When Se_Zn in CdZn₇Se₈ [F4̄3m] (24g site at (0.0, 0.25, 0.25)) is calculated with r2SCAN with HSE06 band edges (remark: further charges may be stable), the number of singly occupied orbitals in the +2 charge state is 0.00, the number of singly occupied orbitals in the +1 charge state is 1, the number of singly occupied orbitals in the 0 charge state is 0.00 and the number of singly occupied orbitals in the -2 charge state is 0.00.
When F on O's site in monoclinic RbTaO3 [C2/m] (site 4i at 0.33 0 0.91) is calculated with r2SCAN with HSE06 band edges (remark: further charges may be stable), the number of singly occupied orbitals in the +1 charge state is 0.00 and the number of singly occupied orbitals in the 0 charge state is 1.
When Be on B's site in Ca2SiB2O7 [P-421m] is calculated with r2SCAN with HSE06 band edges (remark: further charges may be stable), the number of singly occupied orbitals in the 0 charge state is 1 and the number of singly occupied orbitals in the -1 charge state is 0.00.
When Cl_O in m-LaVO₄ (atomic position 4e: 0.34, 0.61, 0.02) is calculated with r2SCAN with HSE06 band edges, the number of singly occupied orbitals in the +1 charge state is 0.00 and the number of singly occupied orbitals in the 0 charge state is 1.
We ran r2SCAN with HSE06 band edges on V_Ca in Ca₂Ti₃O₈ [C2/m] (remark: further charges may be stable) and found that its number of singly occupied orbitals in the +4 charge state is 0.00, its number of singly occupied orbitals in the +3 charge state is 1 and its number of singly occupied orbitals in the -2 charge state is 0.00.
When Ti_Ta in double perovskite Ba₂ScTaO₆ [Fm3̄m] is calculated with r2SCAN with HSE06 band edges, the number of singly occupied orbitals in the +1 charge state is 0.00, the number of singly occupied orbitals in the 0 charge state is 1, the number of singly occupied orbitals in the -1 charge state is 0.00 and the number of singly occupied orbitals in the -2 charge state is 1.
When Mg_Al in Cs₃Al₂Sb₃ [P2₁/m] is calculated with r2SCAN+rVV10 with HSE06 band edges (remark: further charges may be stable), the number of singly occupied orbitals in the 0 charge state is 1 and the number of singly occupied orbitals in the -1 charge state is 0.00.
When V_S in Ga₄Se₃S [P6₃mc] is calculated with r2SCAN+rVV10 with HSE06 band edges, the number of singly occupied orbitals in the 0 charge state is 0.00, the number of singly occupied orbitals in the -1 charge state is 1 and the number of singly occupied orbitals in the -2 charge state is 0.00.